Relaxed structures from a DFT study of F on O's site next to Li on Mg's site in MgO (Fm-3m)

They can include metastable forms and reference structures, such as a clean host or a free molecule. Learned potentials proposed many of the starting structures, and made any amorphous part.

A periodic cell (FLiMg79O79), relaxed in HSE06:
160
Lattice="4.2019 8.4039 -8.4039 8.4039 8.4039 4.2019 8.4039 -8.4039 4.2019" pbc="T T T"
Mg 4.2 6.333 -6.334
O 6.305 6.324 -6.325
Mg 6.271 8.404 -6.221
O 8.397 2.107 -4.202
Mg 10.529 2.078 -4.203
O 2.102 4.199 -4.2
Mg 4.2 4.207 -4.206
O 6.301 4.205 -4.204
Mg 8.408 4.197 -4.203
O 10.5 4.207 -4.204
Mg 12.595 4.209 -4.203
O 4.206 6.299 -4.199
Mg 6.298 6.297 -4.194
O 8.398 6.306 -4.207
Mg 10.502 6.302 -4.204
O 6.309 8.404 -4.183
Mg 8.404 8.405 -4.196
O 10.499 8.404 -4.207
O 8.398 10.503 -4.207
Mg 10.502 10.507 -4.204
O 10.5 12.602 -4.204
Mg 12.595 12.599 -4.203
O 8.4 0.001 -2.098
Mg 10.53 0.001 -2.126
O 12.626 0.001 -2.063
O 2.103 2.08 -2.079
Mg 4.197 2.101 -2.1
O 6.297 2.099 -2.097
Mg 8.41 2.099 -2.106
O 10.507 2.102 -2.102
Mg 12.603 2.072 -2.133
O 14.709 2.08 -2.124
O 4.198 4.198 -2.098
Mg 6.303 4.201 -2.1
O 8.403 4.201 -2.101
Mg 10.508 4.197 -2.106
O 12.609 4.207 -2.098
Mg 14.702 4.212 -2.096
O 6.303 6.3 -2.098
Mg 8.403 6.301 -2.101
O 10.504 6.303 -2.105
Mg 12.604 6.304 -2.102
O 14.704 6.306 -2.099
Mg 16.812 6.309 -2.096
O 8.404 8.404 -2.102
Mg 10.504 8.404 -2.106
O 12.605 8.405 -2.104
Mg 14.708 8.404 -2.101
Mg 8.403 10.508 -2.101
O 10.504 10.506 -2.105
Mg 12.604 10.505 -2.102
O 14.704 10.503 -2.099
Mg 16.812 10.5 -2.096
Mg 10.508 12.612 -2.106
O 12.609 12.602 -2.098
Mg 14.702 12.597 -2.096
Mg 6.314 -2.109 -0.001
O 8.406 -2.102 -0.002
Mg 10.51 -2.097 -0.006
F 2.172 0 0
Mg 4.293 0 -0.001
O 6.316 0 0
Mg 8.416 0 -0.006
O 10.503 0.001 0.001
Mg 12.595 0.001 0.005
O 4.179 2.082 0
Mg 6.314 2.11 -0.001
O 8.406 2.103 -0.002
Mg 10.51 2.098 -0.007
O 12.61 2.106 0.003
Mg 14.701 2.108 0.008
Mg 2.069 2.186 -0.001
Mg 4.206 4.212 0.001
O 6.299 4.199 0.001
Mg 8.405 4.207 0.003
O 10.506 4.205 0.002
Mg 12.604 4.198 -0.005
O 14.705 4.2 -0.002
Mg 16.811 4.208 -0.001
Mg 6.307 6.307 0.006
O 8.408 6.299 -0.002
Mg 10.5 6.297 -0.009
O 12.601 6.306 0.004
Mg 14.707 6.303 0.001
O 16.801 6.298 0
Mg 18.933 6.327 -0.001
Mg 8.394 8.404 -0.005
O 10.511 8.404 -0.019
Mg 12.609 8.405 -0.007
O 14.7 8.404 0.005
Mg 16.811 8.404 -0.001
O 18.86 8.404 0
Li 20.841 8.404 -0.002
Mg 10.5 10.512 -0.009
O 12.601 10.502 0.004
Mg 14.707 10.506 0.001
Mg 10.473 8.404 2.018
Mg 6.306 -4.206 2.104
O 8.407 -4.197 2.097
Mg 10.501 -4.192 2.095
Mg 4.198 -2.101 2.099
O 6.298 -2.096 2.096
Mg 8.406 -2.1 2.098
O 10.506 -2.098 2.099
Mg 12.606 -2.1 2.103
O 4.179 0.001 2.081
Mg 6.312 0.001 2.107
O 8.404 0.001 2.1
Mg 10.506 0.001 2.1
O 12.606 0.001 2.103
Mg 14.705 0.001 2.107
Mg 4.197 2.102 2.099
O 6.298 2.097 2.096
Mg 8.406 2.101 2.098
O 10.506 2.099 2.099
Mg 12.606 2.101 2.102
O 14.707 2.105 2.104
O 4.197 4.199 2.097
Mg 6.306 4.208 2.104
O 8.406 4.198 2.097
Mg 10.501 4.194 2.094
O 12.602 4.207 2.104
Mg 14.707 4.204 2.102
O 16.807 4.204 2.101
O 6.304 6.302 2.102
Mg 8.401 6.333 2.132
O 10.506 6.324 2.123
Mg 12.601 6.304 2.102
O 14.701 6.306 2.105
Mg 16.814 6.306 2.096
O 18.911 6.303 2.1
O 8.423 8.404 2.063
O 12.583 8.404 2.121
Mg 14.718 8.404 2.093
O 8.423 -6.262 4.201
O 10.511 -4.181 4.202
O 8.401 -2.097 4.2
Mg 10.506 -2.094 4.202
O 12.608 -2.099 4.203
Mg 8.405 0.001 4.201
O 10.504 0.001 4.201
Mg 12.611 0.001 4.208
O 14.705 0.001 4.201
O 8.401 2.098 4.199
Mg 10.506 2.095 4.202
O 12.608 2.101 4.203
Mg 14.711 2.098 4.208
O 16.811 2.106 4.2
O 10.511 4.182 4.202
Mg 12.61 4.194 4.203
O 14.703 4.206 4.203
Mg 16.809 4.198 4.205
Mg 10.473 6.219 4.201
O 8.423 6.263 4.202
O 12.583 6.323 4.202
O 12.6 0.001 6.299
Mg 14.731 0.001 6.327
O 14.707 2.103 6.304
Mg 16.805 2.072 6.333
O 12.601 4.206 6.299

A periodic cell (FLiMg79O79), relaxed in DD-r2SCAN (33.3% exact exchange):
160
Lattice="4.1658 8.3316 -8.3316 8.3316 8.3316 4.1658 8.3316 -8.3316 4.1658" pbc="T T T"
Mg 4.162 6.278 -6.278
O 6.25 6.27 -6.27
Mg 8.327 6.248 -6.25
Mg 6.217 8.332 -6.17
Mg 8.327 10.415 -6.25
O 8.324 2.088 -4.165
Mg 10.438 2.059 -4.165
O 2.084 4.163 -4.163
Mg 4.164 4.17 -4.169
O 6.247 4.168 -4.167
Mg 8.335 4.161 -4.165
O 10.41 4.17 -4.167
Mg 12.487 4.172 -4.166
O 4.169 6.245 -4.162
Mg 6.243 6.243 -4.158
Mg 10.411 6.247 -4.167
O 8.326 6.251 -4.17
Mg 8.332 8.332 -4.159
O 10.408 8.332 -4.17
O 8.326 10.412 -4.17
Mg 10.411 10.417 -4.167
O 10.41 12.494 -4.167
Mg 12.487 12.491 -4.166
O 6.254 8.332 -4.147
O 8.327 0 -2.078
Mg 10.439 0 -2.107
O 2.084 2.062 -2.061
Mg 4.161 2.083 -2.081
O 6.242 2.08 -2.078
Mg 8.338 2.08 -2.086
O 10.416 2.084 -2.083
Mg 12.494 2.054 -2.112
O 14.582 2.062 -2.104
O 4.162 4.161 -2.079
Mg 6.248 4.165 -2.081
O 8.33 4.165 -2.082
Mg 10.417 4.16 -2.086
O 12.5 4.169 -2.08
Mg 14.575 4.174 -2.077
O 6.248 6.246 -2.079
Mg 8.33 6.246 -2.082
O 10.413 6.248 -2.086
Mg 12.495 6.249 -2.083
O 14.577 6.251 -2.08
Mg 16.666 6.254 -2.077
O 8.332 8.332 -2.083
Mg 10.413 8.332 -2.087
O 12.496 8.332 -2.085
Mg 14.582 8.332 -2.082
Mg 8.33 10.417 -2.082
O 10.413 10.415 -2.086
Mg 12.495 10.415 -2.083
O 14.577 10.412 -2.08
Mg 16.667 10.409 -2.077
Mg 10.417 12.503 -2.086
O 12.5 12.494 -2.08
Mg 14.575 12.489 -2.077
O 12.517 0 -2.045
Mg 6.259 -2.091 0
O 8.333 -2.084 -0.001
Mg 10.419 -2.08 -0.005
F 2.155 0 0.001
Mg 4.254 0 0.001
O 6.261 0 0.001
Mg 8.343 0 -0.005
O 10.413 0 0.002
Mg 12.487 0 0.007
O 4.143 2.063 0.001
Mg 6.259 2.091 0
O 8.333 2.084 -0.001
Mg 10.419 2.08 -0.005
O 12.501 2.087 0.003
Mg 14.575 2.089 0.008
Mg 2.051 2.163 0.001
Mg 4.169 4.174 0.002
O 6.244 4.162 0.002
Mg 8.332 4.17 0.004
O 10.415 4.169 0.003
Mg 12.495 4.162 -0.004
O 14.578 4.163 -0.001
Mg 16.666 4.171 0
O 8.335 6.245 -0.001
Mg 10.409 6.243 -0.007
Mg 14.58 6.248 0.002
O 16.656 6.243 0.001
Mg 6.252 6.252 0.007
O 12.493 6.252 0.005
Mg 18.769 6.273 0
Mg 8.322 8.332 -0.004
O 10.42 8.332 -0.017
Mg 12.499 8.332 -0.006
O 14.573 8.332 0.005
Mg 16.666 8.332 0
O 18.697 8.332 0
Li 20.665 8.332 0
Mg 10.409 10.421 -0.007
O 12.493 10.412 0.005
Mg 14.58 10.415 0.002
O 8.351 8.332 2.047
Mg 10.383 8.332 2.005
O 4.161 -4.162 2.08
Mg 6.251 -4.171 2.087
O 8.334 -4.162 2.08
Mg 10.41 -4.157 2.078
O 6.244 -2.079 2.079
Mg 8.334 -2.083 2.081
O 10.415 -2.081 2.082
Mg 12.497 -2.082 2.085
O 4.143 0 2.064
Mg 6.257 0 2.09
O 8.331 0 2.083
Mg 10.415 0 2.083
O 12.497 0 2.086
Mg 14.578 0 2.09
O 6.244 2.079 2.079
Mg 8.334 2.083 2.081
O 10.415 2.081 2.082
Mg 12.497 2.082 2.085
O 14.58 2.086 2.086
O 4.161 4.162 2.08
Mg 6.251 4.171 2.087
O 8.334 4.162 2.081
Mg 10.41 4.158 2.078
O 12.494 4.17 2.087
Mg 14.58 4.167 2.084
O 16.662 4.167 2.084
O 6.249 6.248 2.084
Mg 12.493 6.249 2.085
O 18.748 6.248 2.083
Mg 8.328 6.278 2.114
O 10.416 6.27 2.105
O 14.574 6.251 2.088
Mg 16.669 6.252 2.079
O 12.474 8.332 2.104
Mg 14.59 8.332 2.077
O 8.35 -6.21 4.166
O 10.42 -4.147 4.166
O 8.328 -2.079 4.164
Mg 10.415 -2.076 4.167
O 12.499 -2.082 4.168
Mg 8.332 0 4.166
O 10.413 0 4.166
Mg 12.502 0 4.172
O 14.579 0 4.166
O 8.329 2.079 4.164
Mg 10.415 2.077 4.167
O 12.499 2.082 4.168
Mg 14.584 2.08 4.173
O 16.666 2.086 4.165
O 10.42 4.147 4.166
Mg 12.5 4.157 4.168
O 14.576 4.169 4.168
Mg 16.664 4.162 4.17
O 8.35 6.21 4.166
Mg 10.383 6.169 4.166
O 12.474 6.268 4.167
O 12.491 0 6.246
Mg 14.604 0 6.274
O 14.58 2.084 6.25
Mg 16.659 2.054 6.28

A periodic cell (FLiMg79O79), relaxed in r2SCAN:
160
Lattice="4.2038 8.4076 -8.4076 8.4076 8.4076 4.2038 8.4076 -8.4076 4.2038" pbc="T T T"
Mg 4.201 6.336 -6.336
O 6.307 6.327 -6.327
Mg 8.403 6.305 -6.307
Mg 8.403 10.51 -6.307
Mg 6.273 8.408 -6.225
O 8.4 2.107 -4.203
Mg 10.533 2.078 -4.204
O 2.103 4.201 -4.201
Mg 4.202 4.208 -4.207
O 6.304 4.206 -4.205
Mg 8.411 4.199 -4.204
O 10.505 4.208 -4.205
Mg 12.601 4.211 -4.204
O 4.207 6.302 -4.2
Mg 6.3 6.3 -4.195
O 8.402 6.308 -4.208
Mg 10.506 6.304 -4.205
O 6.311 8.408 -4.184
Mg 8.408 8.408 -4.197
O 10.503 8.408 -4.208
O 8.402 10.507 -4.208
Mg 10.506 10.512 -4.205
O 10.505 12.608 -4.205
Mg 12.601 12.605 -4.204
O 8.403 0 -2.097
Mg 10.535 0 -2.127
O 12.631 0 -2.063
O 2.103 2.081 -2.079
Mg 4.199 2.101 -2.1
O 6.299 2.099 -2.097
Mg 8.414 2.099 -2.106
O 10.511 2.103 -2.102
Mg 12.608 2.072 -2.132
O 14.715 2.081 -2.123
O 4.2 4.199 -2.098
Mg 6.305 4.203 -2.1
O 8.406 4.203 -2.101
Mg 10.512 4.198 -2.106
O 12.614 4.208 -2.098
Mg 14.708 4.213 -2.096
O 6.305 6.303 -2.098
Mg 8.406 6.303 -2.101
O 10.508 6.305 -2.105
Mg 12.609 6.306 -2.102
O 14.71 6.308 -2.099
Mg 16.819 6.311 -2.096
O 8.408 8.408 -2.102
Mg 10.508 8.408 -2.106
O 12.61 8.408 -2.104
Mg 14.715 8.408 -2.101
Mg 8.406 10.512 -2.101
O 10.508 10.51 -2.105
Mg 12.609 10.509 -2.102
O 14.71 10.507 -2.099
Mg 16.819 10.504 -2.096
Mg 10.512 12.617 -2.106
O 12.614 12.608 -2.098
Mg 14.708 12.602 -2.096
Mg 6.316 -2.111 0
O 8.409 -2.103 -0.001
Mg 10.514 -2.099 -0.005
F 2.172 0 0.001
Mg 4.293 0 0.001
O 6.318 0 0.001
Mg 8.419 0 -0.005
O 10.508 0 0.002
Mg 12.601 0 0.007
O 4.181 2.082 0.001
Mg 6.316 2.111 0
O 8.409 2.103 -0.001
Mg 10.514 2.099 -0.005
O 12.615 2.106 0.004
Mg 14.708 2.108 0.008
Mg 2.07 2.184 0.001
Mg 4.207 4.213 0.002
O 6.301 4.2 0.002
Mg 8.408 4.208 0.004
O 10.51 4.207 0.003
Mg 12.609 4.199 -0.004
O 14.711 4.201 -0.001
Mg 16.818 4.209 0
Mg 6.31 6.309 0.007
O 8.411 6.302 -0.001
Mg 10.504 6.3 -0.007
O 12.607 6.309 0.005
Mg 14.713 6.305 0.002
O 16.808 6.3 0.001
Mg 18.941 6.33 0
Mg 8.398 8.408 -0.004
O 10.515 8.408 -0.018
Mg 12.613 8.408 -0.006
O 14.706 8.408 0.005
Mg 16.818 8.408 0
O 18.867 8.408 0
Li 20.855 8.408 0
Mg 10.504 10.516 -0.007
O 12.607 10.507 0.005
Mg 14.713 10.51 0.002
Mg 10.477 8.408 2.022
O 4.199 -4.2 2.099
Mg 6.308 -4.209 2.106
O 8.41 -4.2 2.099
Mg 10.505 -4.195 2.097
O 6.3 -2.098 2.098
Mg 8.41 -2.102 2.1
O 10.51 -2.1 2.101
Mg 12.611 -2.101 2.105
O 4.18 0 2.082
Mg 6.315 0 2.109
O 8.407 0 2.102
Mg 10.51 0 2.102
O 12.611 0 2.105
Mg 14.711 0 2.109
O 6.301 2.098 2.098
Mg 8.41 2.102 2.1
O 10.51 2.1 2.101
Mg 12.611 2.101 2.105
O 14.713 2.105 2.106
O 4.199 4.2 2.099
Mg 6.308 4.209 2.106
O 8.41 4.2 2.099
Mg 10.505 4.195 2.097
O 12.608 4.208 2.106
Mg 14.713 4.205 2.104
O 16.814 4.205 2.103
O 6.306 6.305 2.104
Mg 8.404 6.336 2.133
O 10.511 6.327 2.125
Mg 12.607 6.306 2.104
O 14.707 6.308 2.107
Mg 16.821 6.309 2.098
O 18.919 6.305 2.102
O 8.427 8.408 2.065
O 12.588 8.408 2.123
Mg 14.724 8.408 2.095
O 8.426 -6.266 4.204
O 10.515 -4.184 4.204
O 8.405 -2.098 4.202
Mg 10.511 -2.095 4.205
O 12.613 -2.101 4.206
Mg 8.408 0 4.204
O 10.508 0 4.204
Mg 12.616 0 4.211
O 14.712 0 4.204
O 8.405 2.098 4.202
Mg 10.511 2.095 4.205
O 12.613 2.101 4.206
Mg 14.717 2.099 4.211
O 16.818 2.106 4.203
O 10.515 4.184 4.204
Mg 12.615 4.195 4.206
O 14.709 4.208 4.206
Mg 16.816 4.2 4.208
Mg 10.477 6.224 4.204
O 8.426 6.266 4.204
O 12.588 6.326 4.205
O 12.605 0 6.303
Mg 14.737 0 6.331
O 14.714 2.103 6.307
Mg 16.812 2.072 6.337
